Calculated properties

Within r2SCAN+rVV10, a slab model of the tetragonal HfO2 (112) surface (P42/nmc, free-standing, 8 cation layers) (reference cell for hkl: 3.6 × 3.6 × 5.2 Å, adsorbate loading per face: 1 HF per 36 Å²) (remark: not checked against measurements; it may have no barrier to the lower form; only metastable) is found to have a change from the bulk in the spacing between cation layers 2 and 3 (counted from the surface, mean of both faces) of 4.4 %, a change from the bulk in the spacing between cation layers 3 and 4 (counted from the surface, mean of both faces) of 0.0 % and a change from the bulk in the spacing between cation layers 4 and 5 (counted from the surface, mean of both faces) of 1.0 %.